interstitial B at the coincidence interface of tetragonal MoSi2(110) with β-Si3N4(0001), 0.53 nm² of interface per solute atom, surface cell ratio 3:1, relative rotation 29.9°, residual Si3N4 strain 3.1% / 2.8%; DFT (PBEsol) (remark: not checked against measurements; an idealized interface, with no sites tried inside the Si3N4); minimum segregation energy over all sites, referenced to an interstitial site in bulk MoSi2 (negative = attractive): -2.83 eV
interstitial F at the (103)[010] symmetric tilt grain boundary in C11b MoSi2, 1 solute atom per 0.99 nm²; RPBE (remark: not checked against measurements); minimum segregation energy over all sites, referenced to an interstitial site in bulk MoSi2 (negative = attractive): -1.40 eV